Sr₂GeO₄(010) surface (P2₁/m), 14.6 Å film by HSE06 => electron affinity 1.99 eV
MnCoAl₁₂ (Amm2) by PBEsol => electronic DOS in a window of about ±0.4 eV centered on the Fermi energy 0.347 states/eV per atom